DFT results

- ZnHg2Mg3Te6 (P3m1, no. 156), neutral Mg on the Hg site (site 1 of 2), 36-atom supercell: r2SCAN meta-GGA avg. 1NN radial relaxation around the defect (+ outward, − inward) -0.046 angstrom, greatest distance moved by any host atom 0.055 angstrom
- ordered In0.5Al0.5P0.25As0.75 (P3m1, no. 156), neutral As on the In site (site 2 of 2), 32-atom supercell: HSE06 hybrid DFT avg. 1NN radial relaxation around the defect (+ outward, − inward) 0.014 angstrom, greatest distance moved by any host atom 0.155 angstrom
- Hg2Rh (P4/mmm, no. 123), neutral Hg-site vacancy, 24-atom supercell: r2SCAN meta-GGA avg. 1NN radial relaxation around the defect (+ outward, − inward) -0.062 angstrom, greatest distance moved by any host atom 0.137 angstrom
- W3V (Fm-3m, no. 225), neutral W on the vanadium site, 32-atom supercell: r2SCAN meta-GGA avg. 1NN radial relaxation around the defect (+ outward, − inward) 0.016 angstrom, greatest distance moved by any host atom 0.016 angstrom
- Pt3Mg (I4/mmm, no. 139), neutral Mg-site vacancy, 32-atom supercell: r2SCAN meta-GGA avg. 1NN radial relaxation around the defect (+ outward, − inward) -0.042 angstrom, greatest distance moved by any host atom 0.050 angstrom
- Fe2Ba3O5Te (P4/mmm, no. 123), neutral Fe-site vacancy, 33-atom supercell: r2SCAN meta-GGA (remark: not the ground state) avg. 1NN radial relaxation around the defect (+ outward, − inward) 0.287 angstrom, greatest distance moved by any host atom 0.344 angstrom
- Ga2Al3P2Sb3 (R3m), neutral P vacancy (site 2 of 2), 40-atom cell: r2SCAN meta-GGA avg. 1NN radial relaxation around the defect (+ outward, − inward) -0.547 angstrom, greatest distance moved by any host atom 2.298 angstrom
- Co4RhNb (F-43m, no. 216), neutral Co on the Rh site, 24-atom supercell: DFT (PBEsol) avg. 1NN radial relaxation around the defect (+ outward, − inward) -0.014 angstrom, greatest distance moved by any host atom 0.021 angstrom
- Ir3In7 (Im-3m), neutral Ir vacancy, 40-atom cell: r2SCAN meta-GGA avg. 1NN radial relaxation around the defect (+ outward, − inward) 0.077 angstrom, greatest distance moved by any host atom 0.153 angstrom
- CoTi2 (I4/mcm, no. 140), neutral Co-site vacancy, 24-atom supercell: r2SCAN meta-GGA avg. 1NN radial relaxation around the defect (+ outward, − inward) 0.002 angstrom, greatest distance moved by any host atom 0.029 angstrom
- ordered Hf1.5Zr1.5C2N (P-3m1, no. 164), neutral C on the N site, 36-atom supercell: r2SCAN meta-GGA avg. 1NN radial relaxation around the defect (+ outward, − inward) -0.011 angstrom, greatest distance moved by any host atom 0.022 angstrom
- MoTa2 (I4/mmm, no. 139), neutral Mo-site vacancy, 27-atom supercell: r2SCAN meta-GGA avg. 1NN radial relaxation around the defect (+ outward, − inward) -0.048 angstrom, greatest distance moved by any host atom 0.048 angstrom
- InCa3Na3P4 (P63mc, no. 186), neutral Ca on the Na site, 44-atom supercell: r2SCAN meta-GGA avg. 1NN radial relaxation around the defect (+ outward, − inward) -0.008 angstrom, greatest distance moved by any host atom 0.145 angstrom
- Fe2Si3 (P-3m1, no. 164), neutral Si-site vacancy (6-fold site), 30-atom supercell: r2SCAN meta-GGA avg. 1NN radial relaxation around the defect (+ outward, − inward) -0.094 angstrom, greatest distance moved by any host atom 0.095 angstrom
- Al4Ga3As2Sb5 (P1, no. 1), neutral Sb on the As site (site 2 of 2), 28-atom supercell: r2SCAN meta-GGA avg. 1NN radial relaxation around the defect (+ outward, − inward) 0.139 angstrom, greatest distance moved by any host atom 0.172 angstrom
- half-Heusler IrNbGe, neutral Nb-site vacancy, 24-atom supercell: r2SCAN meta-GGA avg. 1NN radial relaxation around the defect (+ outward, − inward) 0.013 angstrom, greatest distance moved by any host atom 0.029 angstrom
- Sr (Im-3m), neutral Sr vacancy, 32-atom cell: r2SCAN meta-GGA avg. 1NN radial relaxation around the defect (+ outward, − inward) -0.178 angstrom, greatest distance moved by any host atom 0.178 angstrom
- ordered Hg0.5Zn0.5S (R3m, no. 160), neutral Zn on the Hg site, 28-atom supercell: HSE06 hybrid DFT avg. 1NN radial relaxation around the defect (+ outward, − inward) -0.169 angstrom, greatest distance moved by any host atom 0.191 angstrom
- ordered Cd0.8Hg0.2S0.6Te0.4 (Cm, no. 8), neutral S-site vacancy (site 1 of 3), 30-atom supercell: HSE06 hybrid DFT avg. 1NN radial relaxation around the defect (+ outward, − inward) -0.210 angstrom, greatest distance moved by any host atom 0.666 angstrom
- ordered Mg0.5Zn0.5Sc (P4/mmm, no. 123), neutral Sc on the Zn site, 32-atom supercell: r2SCAN meta-GGA avg. 1NN radial relaxation around the defect (+ outward, − inward) 0.148 angstrom, greatest distance moved by any host atom 0.170 angstrom
- AcCsSSe (R3m, no. 160), neutral S on the Se site, 28-atom supercell: r2SCAN meta-GGA avg. 1NN radial relaxation around the defect (+ outward, − inward) -0.038 angstrom, greatest distance moved by any host atom 0.073 angstrom
- AlGa2In4P7 (Cm, no. 8), neutral Ga-site vacancy (site 1 of 2), 42-atom supercell: r2SCAN meta-GGA avg. 1NN radial relaxation around the defect (+ outward, − inward) -0.041 angstrom, greatest distance moved by any host atom 0.136 angstrom
- Ru3Nb2Y (P4/mmm, no. 123), neutral Ru on the Nb site, 24-atom supercell: r2SCAN meta-GGA avg. 1NN radial relaxation around the defect (+ outward, − inward) 0.045 angstrom, greatest distance moved by any host atom 0.221 angstrom
- Co8MoW2Nb (P-4m2, no. 115), neutral Co-site vacancy (site 2 of 2), 24-atom supercell: r2SCAN meta-GGA avg. 1NN radial relaxation around the defect (+ outward, − inward) -0.107 angstrom, greatest distance moved by any host atom 0.141 angstrom
- Y2CoNiB2N2 (P-4m2), neutral Y vacancy, 32-atom cell: r2SCAN meta-GGA avg. 1NN radial relaxation around the defect (+ outward, − inward) 0.094 angstrom, greatest distance moved by any host atom 0.134 angstrom
- WNbS3Te (Pm, no. 6), neutral W-site vacancy, 36-atom supercell: r2SCAN+D3(BJ) avg. 1NN radial relaxation around the defect (+ outward, − inward) 0.023 angstrom, greatest distance moved by any host atom 0.254 angstrom
- ordered CrW0.5Mo0.5C2 (Pmm2, no. 25), neutral Cr-site vacancy (site 1 of 2), 32-atom supercell: r2SCAN meta-GGA avg. 1NN radial relaxation around the defect (+ outward, − inward) 0.119 angstrom, greatest distance moved by any host atom 0.136 angstrom
- AlIrF6 (R-3, no. 148), neutral Al-site vacancy, 32-atom supercell: HSE06 hybrid DFT avg. 1NN radial relaxation around the defect (+ outward, − inward) 0.234 angstrom, greatest distance moved by any host atom 0.241 angstrom
- Rh6VZr (P4/mmm, no. 123), neutral Zr on the vanadium site, 32-atom supercell: r2SCAN meta-GGA avg. 1NN radial relaxation around the defect (+ outward, − inward) 0.070 angstrom, greatest distance moved by any host atom 0.071 angstrom
- CdZn4SeTe4 (Cm), neutral Cd-on-Te antisite (site 4 of 4), 30-atom cell: DFT (PBEsol) avg. 1NN radial relaxation around the defect (+ outward, − inward) 0.045 angstrom, greatest distance moved by any host atom 0.125 angstrom
- SnPd12Sc3 (P4/mmm, no. 123), neutral Pd-site vacancy (site 4 of 5), 32-atom supercell: r2SCAN meta-GGA avg. 1NN radial relaxation around the defect (+ outward, − inward) -0.030 angstrom, greatest distance moved by any host atom 0.051 angstrom
- Pt3SrSi2 (P63/mmc, no. 194), neutral Sr-site vacancy, 36-atom supercell: r2SCAN meta-GGA avg. 1NN radial relaxation around the defect (+ outward, − inward) -0.021 angstrom, greatest distance moved by any host atom 0.124 angstrom